TaNbNi (Fmmm)
functional: r2SCAN-L
remark: doubtful: it includes the strain energy of another functional's geometry
ΔH_f: -0.2 eV per atom

YbHOSe (P21/m)
functional: HSE12s
remark: doubtful
orientationally averaged effective hole mass (harmonic average): 0.707 m₀

TiRb₂BrCl₅ (I4mm, No. 107)
functional: DD-r2SCANH
calculated minimum direct band gap: 4.656 eV

AlTaF₅ (Immm, No. 71)
functional: DFT (r2SCAN)
remark: doubtful: a missing or small moment may come from starting with too little spin, or none
cell volume per atom: 13 Å³ per atom

Ir₂Co₂Hf₃Si₅ (Pmm2, No. 25)
functional: DFT (r2SCAN)
density of electronic states g(E) within roughly 0.4 eV on either side of the Fermi level: 0.420 states/eV per atom

SO₂ (Aea2, No. 41), at 0.5 GPa
functional: PBEsol+D3
electron effective mass: 1.67 m₀

GaAlNi₂Ca (I-4m2, No. 119)
functional: AM05
density of electronic states g(E) within roughly 0.2 eV on either side of the Fermi level: 0.592 states/eV per atom

Ta₂HfN (Cmc2₁, No. 36)
functional: MACE-MPA-0 (machine-learned potential)
remark: doubtful: it relaxed to a cell whose proportions differ from the given one's by over 8%
cell volume per atom: 16 Å³ per atom

Ca₂Si₃O₈ (C2/m, No. 12)
functional: DFT (PBEsol)
ΔH_f: -3.0 eV per atom

BaTa2S6 (C2/m), +2% biaxial strain in the (100) plane, other dimensions held
functional: DFT (PBEsol)
orientationally averaged effective hole mass (harmonic average): 0.520 m₀
energy relative to the unstrained structure: 5.228 meV/atom
mean in-plane stress σ_∥ (positive = tensile): 1.775 GPa

Pt4NiHg (P4/mmm), on the lattice of Pt4NiZn
functional: MGGAC
total magnetic moment per atom: 0.3 μB/atom

Ag2Sn2SiGeSe8 (C2), -1% biaxial strain in the (010) plane
functional: DFT (PBEsol)
calculated E_g: 0.0 eV

InLaS₂ (R-3m, No. 166)
functional: PET-MAD-S 1.6 (machine-learned potential)
frequency of the lowest Γ-point optical mode (negative values denote imaginary frequencies): 33.32 cm-1

Cu₂LaO₄ (I4₁/a, No. 88)
functional: MACE-MPA-0 (machine-learned potential)
elastic stiffness constant C44: 46.78 GPa
Poisson's ratio from the Hill-averaged bulk and shear moduli: 0.350
polycrystalline longitudinal sound velocity: 5.547 km/s
shear sound speed (polycrystalline): 2.664 km/s
Debye temperature from elastic wave velocities: 386.4 K

NbF₅ (P4/n, No. 85), at 3 GPa
functional: EV93
calculated E_g: 5.2 eV

Nb2Mn3Au (P63/mmc)
functional: DFT (LDA)
remark: doubtful: it includes the strain energy of another functional's geometry
ΔH_f: -0.1 eV per atom

Pb3Au2Zn2P4 (P-3m1)
functional: HSE12s
density of electronic states g(E) within roughly 0.4 eV on either side of the Fermi level: 0.155 states/eV per atom

GaAlCr₅Mo (Pmm2, No. 25), under biaxial strain of -1.2% in the (001) plane
functional: DFT (r2SCAN)
longest Al–neighbour distance in the first coordination sphere: 2.653 angstrom
strain along the (001) plane normal: 0.795 %

SnZn₃Ir₄ (I4/mmm, No. 139)
functional: DFT (PBEsol)
density of electronic states g(E) within roughly 0.2 eV on either side of the Fermi level: 0.262 states/eV per atom

ordered AlSe₀.₅S₀.₅, two-dimensional (2D) nanosheet
functional: GLLB-SC
remark: doubtful
electron effective mass: 0.59 m₀

Pt₆CrTa (P-6m2, No. 187)
functional: DFT (PBEsol)
remark: doubtful: two programs disagree under PBEsol
density of electronic states g(E) within roughly 0.2 eV on either side of the Fermi level: 0.828 states/eV per atom

Ir₃Co₁₃ (P4/mmm, No. 123)
functional: PBEsol+DMFT
calculated E_g: 0.0 eV

In₂B₂NAs₃ (Amm2, No. 38)
functional: DFT (r2SCAN)
cell length a: 2.740 angstrom
b-axis lattice constant: 7.386 angstrom
unit cell dimension c: 14.31 angstrom
ρ_calc: 5.619 g/cc
average nearest-neighbor distance ⟨d_NN⟩: 2.029 angstrom
minimum distance from N to its nearest neighbors: 1.493 angstrom

GaZn₂AuCa (I4mm, No. 107)
functional: DFT (PBEsol)
density of electronic states g(E) within roughly 0.2 eV on either side of the Fermi level: 0.450 states/eV per atom